Simulation summary

Calculations on 4H-BaRhO₃ (space group P6₃/mmc) with DFT (PBE) yield a cohesive energy of the solid of 5.01 eV/atom.